Simulation summary

r2SCAN run on rhombohedral RbYbO2 (R-3m) (remark: doubtful) finished: hole conductivity effective mass (directional harmonic mean) = 0.988 m0
MACE-MPA-0 (machine-learned potential) run on trigonal AuNi2InSn4 (P-3m1) finished: atomic volume = 21.5 Å³ per atom
HSE06 run on Li2Ta2SeTe3 (P3m1) finished: electron effective mass = 0.40 m0
PBEsol run on orthorhombic ordered GeSe0.5S1.5 (Pmc2_1) finished: density of electronic states g(E) within roughly 0.4 eV on either side of the Fermi level = 0.114 states/eV per atom
r2SCAN run on tetragonal Sc2MnAuC (P4/mmm) (remark: not the ground state; doubtful) finished: polycrystalline shear modulus in the Voigt-Reuss-Hill approximation = 78.24 GPa, modulus of elasticity (Hill average) = 192.9 GPa, c11 = 250.5 GPa, c12 = 41.55 GPa, c13 = 61.98 GPa, c33 = 252.7 GPa
PBEsol run on argyrodite Li6PO5Cl finished: median photon energy of the optical transitions = 10.51 eV
SevenNet-l3i5 (machine-learned potential) run on monoclinic BaTi2TlO6 (Cm) finished: atomic volume = 16.5 Å³ per atom
HSEsol run on cubic Cr3Fe (Pm-3n) (remark: doubtful) finished: Poisson's ratio (Hill) = 0.319, longitudinal sound velocity vl (polycrystalline) = 7.731 km/s, speed of sound (shear waves, polycrystal) = 3.986 km/s, Debye temperature from elastic constants = 606.5 K